formula & case & method & remark & result \\
\hline
non-crystalline In–Ga–Zn oxide with [In]:[Ga]:[Zn] = 1:1:2 & O atom (bonded to 2 In and 2 Zn; 2.69 Å from the defect) at interstitial H (charge +1; as a hydroxyl; nearest metals Ga at 2.4 Å, Zn at 2.5 Å, Zn at 2.6 Å, Zn at 2.8 Å and Ga at 2.9 Å) & LAK on r2SCAN geometries & such values missed their lab check; a learned potential made the glass & ¹⁷O quadrupole coupling C_Q (eQV_zz/h) -1.73 MHz \\
product complex in the WO(SiH3)F3 + SiH3F silylation channel of the gas-phase WOF4 + Si2H6 reaction & calculated as a singlet & ωB97X-D3(BJ) & - & W–F separation for the bond that undergoes scission in the reaction 2.51 Å; tungsten-fluorine bond order from Mayer analysis for the bond that the reaction breaks 0.12; bond length d_Si–Si of the cleaving bond 4.81 Å; Mayer BO for the Si-Si bond that undergoes cleavage 0.00; W-Si internuclear distance for the bond formed in going from reactants to products 2.58 Å; Mayer bond order of the new W–Si bond made by the reaction 0.93 \\